At the DFT (PBEsol) level, MoMn₃ (Immm) (biaxial ε∥ = -0.8%, (001) plane) shows a total magnetic moment per atom of 0.8 Bohr magnetons per atom.
According to HSE06 hybrid DFT, SnAu₂MgTe₄ (I-4) (remark: doubtful: the gap is so narrow that the bands may be inverted) has a harmonic average of the effective mass of holes over crystal directions of 0.079 m0.
According to EAM (force field), CuAu₂ (I4/mmm) has a lowest zone-center optical phonon frequency (negative if imaginary) of 77.35 cm⁻¹.
According to DFT (PBEsol), Ag₃CuSi₂Se₆ (P1) (under 1 GPa pressure) has a lowest zone-center optical phonon frequency (negative if imaginary) of 26.44 cm⁻¹.
According to HSE03, Ti2VCu (P42/mmc) has an electronic density of states near the Fermi level (within about 0.4 eV) of 0.806 states/eV per atom.
At the r2SCAN meta-GGA level, Mo₅Sc (C2/m) (under 3 GPa pressure) shows a lowest zone-center optical phonon frequency (negative if imaginary) of 148.0 cm⁻¹.
At the DFT-LDA level, LuCuO2 (P63/mmc) shows a bulk modulus B0 of 148 GPa.
According to r2SCAN meta-GGA, AgZn₄Y (F-43m) has a D_calc of 7.424 g/cm^3, a ⟨dNN⟩ of 2.774 Å, a unit cell dimension a of 7.429 Å and an average nearest-neighbor distance at the 6-coordinate Zn site of 2.627 Å.
At the PET-OMat-S+D3(BJ) (machine-learned potential) level, In₃CuP₂Te₂ (P-4m2) shows a Voigt–Reuss–Hill shear modulus of 22.97 GPa, a Hill Young's modulus EH of 60.62 GPa, an elastic stiffness coefficient c11 of 89.44 GPa, an elastic stiffness coefficient c12 of 31.74 GPa, an elastic stiffness coefficient c13 of 46.60 GPa and an elastic stiffness coefficient c33 of 75.75 GPa.
At the DFT (PBEsol) level, Pt₈Co (I4/mmm) (biaxial ε∥ = +0.75%, (001) plane) shows a lowest zone-center optical phonon frequency (negative if imaginary) of 92.58 cm⁻¹.
At the vdW-DF level, PdCaO₃ (C2/m) (remark: doubtful) shows a harmonic average of the effective mass of holes over crystal directions of 2.782 m0.
At the vdW-DF3-opt1 level, AlB₂N₂P (I-4m2) (under 20 GPa pressure) shows an atomic volume of 9 A^3/atom.
According to mBEEF, Ag2Mg2In2TeSe5 (P1) (remark: doubtful) has a harmonic average of the effective mass of holes over crystal directions of 0.890 m0.
At the r2SCAN meta-GGA level, Ta₂CB (P-3m1) shows a room-temperature resistivity of 66 μΩ cm.
At the GLLB-SC level, tetragonal perovskite TiPbO₃ ([100], [001] shear strain component = +1.2%) shows a computed minimum vertical band gap of 3.980 eV.
According to r2SCAN meta-GGA, La2NSeF (C2/m) has an average high-frequency dielectric constant of 5.597 and an isotropically averaged refractive index n(λ → ∞) of 2.366.
According to PET-OMat-S (machine-learned potential), SnSiSe₄ (I-4) has an atomic volume of 31 A^3/atom.
According to r2SCAN meta-GGA, Lu₂Si₂O₇ (C2/m) (biaxial ε∥ = -1.5%, (100) plane) has a first-shell Si bond distance (max.) of 1.629 Å and a relative change in the (100) interplanar spacing of 1.247 %.
At the r2SCAN meta-GGA level, ZnMg₄Se₅ (R3m) (+3% axial strain in the [1-100] direction) shows an E(ε) − E(0) of 3.916 meV atom⁻¹ and a longitudinal stress in uniaxial tension (+) or compression (−) of 1.672 GPa.
According to vdW-DF3-opt1, Ca2ZnGa (Fm-3m) has an atomic volume of 23 A^3/atom.
According to r2SCAN+D3(BJ), W4S3Se5 (P3m1) (+2.4% biaxial strain in the (0001) plane) has a relative change in the (0001) interplanar spacing of -0.912 %.
At the DFT (PBEsol) level, chalcopyrite AgAlS2 (I-42d) (-1.2% biaxial strain in the (001) plane) (remark: without LO-TO splitting) shows a highest optical phonon frequency at Γ of 442 cm⁻¹.
According to HSE06 hybrid DFT, LaPtIn3 (I4mm) (-1% biaxial strain in the (001) plane) (remark: without LO-TO splitting) has a highest optical phonon frequency at Γ of 192 cm⁻¹.
According to DFT (PBEsol), BeO (F-43m) has an average high-frequency dielectric constant of 3.134, an isotropically averaged refractive index n(λ → ∞) of 1.770 and an optical birefringence (extraordinary minus ordinary) of 0.000. In experiments on BeO (P63mc), the size of the birefringence is 0.014 (single crystal). In experiments on BeO (bromellite (wurtzite type), P63mc), the refractive index is 1.719 (at 589 nm). In experiments on BeO (wurtzite, P63mc), the electronic permittivity is 2.95.
According to HSE06 hybrid DFT, Zr2Ti3Ir (R-3m) has an electronic density of states near the Fermi level (within about 0.2 eV) of 0.947 states/eV per atom, a Voigt–Reuss–Hill shear modulus of 57.82 GPa, a Hill Young's modulus EH of 153.1 GPa, an elastic stiffness coefficient c11 of 228.8 GPa, an elastic stiffness coefficient c12 of 86.49 GPa and an elastic stiffness coefficient c13 of 110.1 GPa.
At the HSE06 hybrid DFT level, PbNiFe₂ (F-43m) shows a total magnetic moment per atom of 1.6 Bohr magnetons per atom.
At the DFT-LDA level, RuK₂O₂Cl₄ (I4/mmm) (remark: doubtful) shows a conduction-band effective mass of 7.67 m0.
At the r2SCAN meta-GGA level, Ga₂AgLiS₄ (I-42m) (remark: without LO-TO splitting) shows a highest optical phonon frequency at Γ of 394 cm⁻¹.
According to HSE06+D3, Li2HfCl6 (R-3) has a lowest zone-center optical phonon frequency (negative if imaginary) of 86.29 cm⁻¹.
At the SevenNet-0+D3(BJ) (machine-learned potential) level, Bi3SbS3Te3 (Pm) (-2.4% uniaxial strain along [010]) shows an E(ε) − E(0) of 1.784 meV atom⁻¹ and a longitudinal stress in uniaxial tension (+) or compression (−) of -0.807 GPa.
At the r2SCAN meta-GGA level, GaAgSe₂O₈ (C2/m) (biaxial ε∥ = -3%, (001) plane) shows an ε(0) of 9.
At the PET-MAD-S 1.6 (machine-learned potential) level, Zn₂MgO₃ (I4/mmm) shows an atomic volume of 10 A^3/atom.